Calculated properties

Cu at the Σ9 (114)[1-10] symmetric tilt grain boundary in bcc Mo, one solute atom per 0.84 nm²
functional: r²SCAN
remark: this method missed its lab check
lowest segregation energy, referenced to a substitutional site in bulk Mo (negative values favour segregation): -1.08 eV